Calculated properties

a mean-field microkinetic model on r2SCAN+rVV10//rev-vdW-DF2 (worse than guessing on published processes) run on AB-type thermal ALD of CoSi2 (A = Co(TMEDA)Cl2, B = SiH3CH3) on the Co,Si-terminated CoSi2(110) surface, doses: 10 Pa for 2 s then 100 Pa for 10 s, with 5 s purges, tmeda: tetramethylethylenediamine (remark: this model missed its lab check; growth from the precursor alone may be false; the model has no sink for the precursor's carbon, so any that stays limits growth; some by-products' volatility is assumed; no growth of CoSi2, with solid C favoured; that may be false, as this functional puts deposition too far uphill; not yet steady) finished: net Co growth per cycle (300 °C) = 0.081 atoms/nm², net Si growth per cycle (300 °C) = 0.17 atoms/nm²